Calculated properties

crystal & symmetry & case & functional & remark & result \\
\hline
a-InGaZnO (In:Ga:Zn = 5:1:6) & - & In atom (bonded to 6 O; 3.79 Å from the defect) at an O vacancy holding two H (charge +2; as one H on metal and a hydroxyl; the missing O was bonded to 1 In, 1 Ga and 1 Zn; nearest metals Zn at 1.7 Å, Ga at 2.0 Å, In at 2.8 Å, Zn at 3.3 Å and Zn at 3.3 Å) & r2SCAN meta-GGA & not checked against measurements; a learned potential made the glass; without the cell's charged background, about 0.2 eV higher per unit of positive charge; with the core hole its sign may differ & initial-state In 1s binding-energy shift (relative to its element's mean in the defect-free film) 0.15 eV; initial-state In 1s binding-energy shift (relative to the same atom without the defect) -0.17 eV \\
gas-phase dissociative ionization e⁻ + MoCpBr → MoCp + Br⁺ + 2 e⁻ & - & - & PBE0-D3(BJ)//ωB97X-D3(BJ) & not checked against measurements & thermochemical threshold energy at 0 K 16.43 eV \\
orthorhombic Ni$_2$Si & - & - & DFT (PBEsol) & not checked against measurements & ballistic conductance per area (across the (001) plane) 0.613 ×10¹⁵ S/m²; ballistic conductance per area (across the (100) plane) 0.686 ×10¹⁵ S/m²; ballistic conductance per area (across the (010) plane) 0.663 ×10¹⁵ S/m²; ballistic conductance per area (across the (110) plane) 0.685 ×10¹⁵ S/m²; ballistic conductance per area (across the (101) plane) 0.679 ×10¹⁵ S/m²; ballistic conductance per area (across the (011) plane) 0.654 ×10¹⁵ S/m² \\
a bilayer of WSSe (S-W-Se from the bottom) on MoSe2 in AbA AcA stacking & - & sites lettered from the bottom, anions in capitals, strained to a common lattice & rev-vdW-DF2 & not checked against measurements & electrostatic potential step (vacuum above minus below) 676.6 mV \\
W(110) with 8.0 F/nm² on the terrace & - & etch step *WO2F + *F → WO2F2(g) (the W is an adatom, and takes F from the terrace), 1.13 nm² supercell & RPBE//r2SCAN+rVV10 & not checked against measurements & reaction energy (to the separated products) 1.73 eV; reaction energy (to the adsorbed products, before desorption) 0.18 eV; desorption energy of the gaseous product 1.55 eV \\
the gas-phase ion-pair formation e⁻ + Ir(hfac)(C2H4) → Ir(C2H4)⁺ + hfac⁻ + e⁻ & - & hfac: hexafluoroacetylacetonato & ωB97M-V//ωB97X-D3(BJ) & not checked against measurements & thermochemical threshold energy at 0 K 7.36 eV \\
CHCCHC* dissociation to 2 CHC* on Ru(0001) pre-covered with 3.9 O atoms/nm² & - & supercell area of 1.02 nm² & harmonic transition-state theory on rev-vdW-DF2 & this method missed its lab check on clean surfaces' barriers; the layer rearranges into a higher form than its reference, and a lower one may exist & log10 of the forward rate constant in s⁻¹ (200 °C) -2.0; log10 of the forward rate constant in s⁻¹ (300 °C) 0.8; log10 of the forward rate constant in s⁻¹ (400 °C) 2.7; log10 of the backward rate constant in s⁻¹ (300 °C, per site at unit coverages) 3.7 \\
bare Cu(111) & - & reaction Hf(OtBu)4 → C16H35HfO4* + H* (by C-H scission; Hf(OtBu)4 = tetrakis(tert-butoxo)hafnium) at a full inhibitor layer of butanethiol (bound by BuSH → C4H9S* + ½ H2; 6.1 per nm²), less one molecule per cell,, 1.48 nm² cell, gas at 10 Pa & transition-state theory on optB88-vdW//r2SCAN+rVV10 & not checked against measurements; a surface atom is drawn up, over an unknown barrier; an unconfirmed saddle; assumes that the H is carried off; with estimated vibrations & log10 of the net rate per site in s⁻¹, ignoring competing reactions (150 °C) -18.2; log10 of the net rate per site in s⁻¹, ignoring competing reactions (250 °C) -15.8; log10 of the net rate per site in s⁻¹, ignoring competing reactions (350 °C) -14.1 \\
gaseous ethanethiol (EtSH) & - & S atom (bonded to H and C), molecule in vacuo & r2SCAN ΔSCF on r2SCAN+rVV10 geometries & - & core-level S 2p3/2 binding energy (from the vacuum level, calibrated to one measured line) 169.17 eV; core-level S 2p3/2 binding-energy shift (relative to S bonded to 2 H in gaseous H2S) -1.03 eV; initial-state part of the S 2p3/2 shift (relative to S bonded to 2 H in gaseous H2S) -0.43 eV; final-state (screening) part of the S 2p3/2 shift (relative to S bonded to 2 H in gaseous H2S) -0.60 eV \\
Sn atom inserted into amorphous Si$_3$N$_4$ & - & ensemble mean over amorphous models, lowest-energy site in each & DD-PBE0 on r2SCAN geometries & not checked against measurements; a learned potential made the glass; the guest binds to a flaw of the glass in some cells; charge or spin leaves the guest in some cells; an electronic state is unsure; this method may prefer other sites; a charge between them is left out, as it didn't stay on the guest & transition level above valence band (+4/+2) 0.45 eV \\
the gas-phase dissociative ionization e⁻ + TaOI2 → TaOI⁺ + I + 2 e⁻ & - & - & PBE0-D3(BJ)//ωB97X-D3(BJ) & not checked against measurements & thermochemical threshold energy at 0 K 11.47 eV \\
C & Fd$\bar{3}$m & N$_{\mathrm{i}}$, zero net charge, N↑ − N↓ = 1 & DFT (PBEsol) & from a small supercell, whose images affect the defect strongly & distance from N to C (the nearest C) 1.27 Å; stretching force constant between N and C (the nearest C) 65.0 eV/Å²; distance from N to C (the 2nd to 3rd nearest C) 1.38 Å; stretching force constant between N and C (the 2nd to 3rd nearest C) 30.4 eV/Å² \\